A C atom (in C2H6GaO; bonded to 2 H, C and Ga) of the adsorbed product of the step O-GaEt2* + H2O → O-GaEt(OH)* + C2H6 (earlier: GaEt3 binds at O-H and loses Et as C2H6) on hydroxylated monoclinic HfO2(-111), with 2.3 terminal OH and 2.3 bridging OH per nm² (coverage 0.76 per nm²) was studied in r2SCAN on r2SCAN+rVV10 geometries (remark: the product may have lower forms), where its Bader atomic charge q(C) in the electronic ground state equals -0.32 e, its net Bader charge of the core-ionized carbon atom, core-hole charge included equals -1.16 e and its screening electrons gained by the adsorbate with the core hole (Bader count, which overstates charge transfer) equals 0.18.
Within r2SCAN on r2SCAN+rVV10 geometries, a C atom (in C2H5S; bonded to 3 H and C) of reacted EtSH (split into C2H5S (on Y) and H (on O)) on bixbyite Y2O3(111) fluorinated to 3.1 bridge-bonded F atoms nm⁻² (θ = 0.52 nm⁻²) (remark: other products may be lower) is found to have a Bader atomic charge q(C) in the electronic ground state of 0.04 e, a net Bader charge of the core-ionized carbon atom, core-hole charge included of -1.11 e and a screening electrons gained by the adsorbate with the core hole (Bader count, which overstates charge transfer) of 0.12.
The Be_Si-P_C complex in 4H-silicon carbide (4H, q = -1, Si site with 4 C at 1.89–1.90 Å and C site with 4 Si at 1.89 Å) was studied in r2SCAN meta-GGA, where its C Bader charge averaged over 3 atoms located 2.3 Å from the center of the defect equals -2.75 e, its Si Bader charge averaged over 3 atoms located 2.7 Å from the center of the defect equals 2.66 e, its Si Bader charge averaged over 4 atoms located 3.1 Å from the center of the defect equals 2.74 e, its Si Bader charge averaged over 2 atoms located 3.5 Å from the center of the defect equals 2.74 e and its Si Bader charge averaged over 2 atoms located 3.7 Å from the center of the defect equals 2.73 e.
Within r2SCAN on r2SCAN+rVV10 geometries, a C atom (bonded to 2 H, O and C; one of 4 alike) of intact adsorbed Hf(OEt)4 on bare (110)-oriented molybdenum surface (θ = 0.65 nm⁻²) is found to have a Bader atomic charge q(C) in the electronic ground state of 0.49 e, a net Bader charge of the core-ionized carbon atom, core-hole charge included of -0.59 e, a screening electrons gained by the adsorbate with the core hole (Bader count, which overstates charge transfer) of 0.52 and an initial-state ΔBE(C 1s) range across like atoms (max − min) of 0.28 eV.
Within r2SCAN on r2SCAN+rVV10 geometries, a C atom (in a molecule with no bond to the surface; bonded to 3 H and C; one of 4 alike) of intact adsorbed Si(OEt)4 on β-Si3N4(0001) slab terminated by 6.0 NH2 and 6.0 NH per square nanometer of surface (θ = 0.67 nm⁻²) is found to have a Bader atomic charge q(C) in the electronic ground state of 0.02 e, a net Bader charge of the core-ionized carbon atom, core-hole charge included of -1.12 e, a screening electrons gained by the adsorbate with the core hole (Bader count, which overstates charge transfer) of 0.04 and an initial-state ΔBE(C 1s) range across like atoms (max − min) of 0.39 eV.
Within r2SCAN on r2SCAN+rVV10 geometries, a C atom (in C5H7O2; bonded to H and 2 C) of reacted acetylacetone (enol) (split into C5H7O2 (on La) and H (on O)) on hydroxylated hexagonal La2O3(0001) (10.0 OH/nm²) (θ = 0.83 nm⁻²) (remark: one of several forms of this termination; the surface is metastable, as it has a lower form; other products may be lower; a little less sure, as it converged slowly) is found to have a net Bader charge of the core-ionized carbon atom, core-hole charge included of -1.25 e and a screening electrons gained by the adsorbate with the core hole (Bader count, which overstates charge transfer) of 0.12.
A C atom (bonded to H and 2 C; one of 3 alike) of intact adsorbed pyridine on fluorine-terminated silicon (111) with one fluorine atom on each outermost silicon atom (θ = 0.87 nm⁻²) was studied in r2SCAN on r2SCAN+rVV10 geometries (remark: an idealized termination), where its Bader atomic charge q(C) in the electronic ground state equals -0.01 e and its initial-state ΔBE(C 1s) range across like atoms (max − min) equals 0.28 eV.
The C_N-O_N complex in h-boron nitride [P6_3/mmc] (at the measured lattice, charge 0, atom: C with 3 B at 1.43 to 1.48 Å, part of the defect) was studied in r2SCAN meta-GGA, where its ground-state q_Bader(C) equals -2.50 e.
A C atom (bonded to H and 2 O, and to O of the surface) of intact adsorbed HCOOH on bare (010) face of beta-Ga2O3 (θ = 0.73 nm⁻²) was studied in r2SCAN on r2SCAN+rVV10 geometries (remark: the surface is metastable, as it has a lower form; at best metastable, as a reacted form is lower; a bond of the surface opens), where its Bader atomic charge q(C) in the electronic ground state equals 1.65 e, its net Bader charge of the core-ionized carbon atom, core-hole charge included equals 0.46 e and its screening electrons gained by the adsorbate with the core hole (Bader count, which overstates charge transfer) equals 0.68.
Within r2SCAN on r2SCAN+rVV10 geometries, a C atom (in C4H10Ga; bonded to 3 H and C; one of 2 alike) of the adsorbed product of the step O-H* + GaEt3 → O-GaEt2* + C2H6 on In2O3(111) (bixbyite, hydroxylated, bridging OH: 3.4 nm⁻²) (θ = 0.56 nm⁻²) (remark: the product may have lower forms) is found to have a Bader atomic charge q(C) in the electronic ground state of 0.09 e, a net Bader charge of the core-ionized carbon atom, core-hole charge included of -1.06 e, a screening electrons gained by the adsorbate with the core hole (Bader count, which overstates charge transfer) of 0.10 and an initial-state ΔBE(C 1s) range across like atoms (max − min) of 0.29 eV.
A C atom (in C8H17FeN2; bonded to 2 N and C) of the adsorbed product of the step O-H* + Fe(iPr-amd)2 → O-Fe(iPr-amd)* + HiPr-amd (iPr-amd = N,N'-diisopropylacetamidinato) on α-cristobalite SiO2(101) with 4.9 single silanols per nm² (coverage 0.61 per nm²) was studied in r2SCAN on r2SCAN+rVV10 geometries (remark: the product may have lower forms; less sure, as electrons probably drifted into a level that the hole pulls down), where its net Bader charge of the core-ionized carbon atom, core-hole charge included equals -0.21 e and its screening electrons gained by the adsorbate with the core hole (Bader count, which overstates charge transfer) equals 0.16.
A C atom (bonded to H, O and 2 C; one of 3 alike) of intact adsorbed Al(OiPr)3 on hydroxyl-covered (0001) face of alpha-Al2O3 bearing 15.3 bridged OH groups per square nanometre (θ = 0.73 nm⁻²) was studied in r2SCAN on r2SCAN+rVV10 geometries, where its Bader atomic charge q(C) in the electronic ground state equals 0.60 e, its net Bader charge of the core-ionized carbon atom, core-hole charge included equals -0.54 e, its screening electrons gained by the adsorbate with the core hole (Bader count, which overstates charge transfer) equals 0.08 and its initial-state ΔBE(C 1s) range across like atoms (max − min) equals 0.20 eV.
Within r2SCAN on r2SCAN+rVV10 geometries, a C atom (in C8H10O2Ru; bonded to 3 H and C; one of 2 alike) of the adsorbed product of the step Ru(dmbd)(CO)3 → Ru(dmbd)(CO)2* + CO* (dmbd = 2,3-dimethylbutadiene) on Pt(111) slab with a p(2×2) array of O adatoms in threefold fcc positions (¼ monolayer) (θ = 0.94 nm⁻²) (remark: the program warned about the relaxation's electronic state; the product may have lower forms) is found to have a Bader atomic charge q(C) in the electronic ground state of 0.00 e, a net Bader charge of the core-ionized carbon atom, core-hole charge included of -1.11 e, a screening electrons gained by the adsorbate with the core hole (Bader count, which overstates charge transfer) of 0.59 and an initial-state ΔBE(C 1s) range across like atoms (max − min) of 0.13 eV.
Within r2SCAN meta-GGA, cleavage fracture on a (001) plane decorated with C_Si substitutional defects in molybdenum disilicide (MoSi2) [I4/mmm] (C11b structure, 2.44 C per nm² or 1 per 4 primitive cells of the plane, neutral cell, cut between atomic planes 1.33 Å apart, with Si outermost on both sides, with C in the crystal before cleaving) is found to have a Bader charge on C of -1.22 e, a shortest C-Si interatomic distance of 2.102 angstrom and an elongation along the sheet normal of -0.02 angstrom.
Within r2SCAN on r2SCAN+rVV10 geometries, a C atom (bonded to H, N and 2 C; C-N 1.47 Å, C-C 1.54 Å) of intact adsorbed SiH3(NiPr2) on hydroxylated monoclinic ZrO2(-111), with 4.5 bridging OH per nm² (coverage 0.75 per nm²) (remark: a bond of the surface opens) is found to have a Bader atomic charge q(C) in the electronic ground state of 0.43 e, a net Bader charge of the core-ionized carbon atom, core-hole charge included of -0.69 e and a screening electrons gained by the adsorbate with the core hole (Bader count, which overstates charge transfer) of 0.14.
Within r2SCAN on r2SCAN+rVV10 geometries, a C atom (bonded to 2 O and C, and to N of the surface) of intact adsorbed EtCOOH on clean c-TaN(100) with a distorted structure (θ = 0.65 nm⁻²) (remark: the thin slab distorts; the surface is metastable, as it has a lower form; at best metastable, as a reacted form is lower) is found to have a Bader atomic charge q(C) in the electronic ground state of 1.30 e, a net Bader charge of the core-ionized carbon atom, core-hole charge included of 0.17 e and a screening electrons gained by the adsorbate with the core hole (Bader count, which overstates charge transfer) of 0.97.